Computed values

Hf2TiGe2 in P4/mbm, (101) surface, 9.8 Å film; SG4; DOS within ~0.2 eV of EF 0.986 states/eV per atom
BaCaO2 in Pnma; r2SCAN meta-GGA; calculated smallest valence-to-conduction band gap at the same k-point 3.303 eV
CaP₂N₄ in No. 9, neutral P_N center (site 3 of 4), 28 atoms per supercell; HSE06 hybrid DFT; calculated widest DOS gap near the Fermi level EF 4.200 eV; calculated ε(lowest unoccupied) − ε(highest occupied) 4.200 eV
Hg₃Zn₅S₅Se₃ in No. 156, Br_Se center (next to 4 Hg), 1 in every 9 substituted; r2SCAN meta-GGA; substitutional energy 0.18 eV
Hf₂Zr₂SnS₁₀ in No. 12, two-dimensional (2D) nanosheet, 1L nanosheet; DFT-LDA; electron effective mass 0.41 mₑ
BaIr₈P₄ in No. 87, (110) surface, 22.0 Å slab; r2SCAN meta-GGA; DOS within ~0.2 eV of EF 0.379 states/eV per atom
L12 MnPt3 in Pm-3m, Co substituting for Mn, 25% Co; DFT (PBEsol); DOS within ~0.4 eV of EF 1.001 states/eV per atom; spin polarization P close to the Fermi level -4.08 %; total spin magnetic moment of the cell 15.47 Bohr magnetons; largest single-site spin moment (m_max) 3.762 Bohr magnetons
TiPt₂SSe₅ in No. 156; r2SCAN+D3(BJ); a 3.637 Å; unit-cell edge length c 16.69 Å
chalcopyrite copper indium telluride, Bi_Te center, 25% Bi-doped; HSE06 hybrid DFT; calculated ε(lowest unoccupied) − ε(highest occupied) 0.000 eV
Ce₂Ni₂Al₃Si₅ in No. 8; r2SCAN meta-GGA; volume 16.4 Å3/atom
Mg₃Pd₂Ag₃ in No. 189, (101̄0) surface, 12.6 Å slab; r2SCAN meta-GGA; average nearest-neighbour interatomic distance 2.725 Å; geometric slab thickness excluding atomic radii 10.98 Å; shortest interatomic contact 2.634 Å
Ta₆WMo in No. 139, neutral Mo_W center, pure-element reservoirs, 32-atom supercell; HSE06 hybrid DFT (remark: doubtful: it includes the strain energy of another functional's geometry); formation energy E_f -0.27 eV
YPt₃P in No. 6, S_P center, 1 in every 6 substituted; r2SCAN+rVV10+SOC (remark: doubtful: it includes the strain energy of another functional's geometry); substitutional energy 1.22 eV
YPd₄Zn₈ in No. 12, Mg_Zn center (12-fold site), 1 in every 16 substituted; DFT (PBEsol); substitutional energy -0.01 eV
BaIr2GaSn in P4/nmm, neutral Ir-on-Sn antisite, 30-atom cell, from the pure elements; r2SCAN meta-GGA; formation energy E_f 1.53 eV
CuNiO₂ in No. 12, (100) surface, 9.7 Å slab; HSE06 hybrid DFT (remark: doubtful: this k-mesh is coarse for a metal); ionization potential 5.96 eV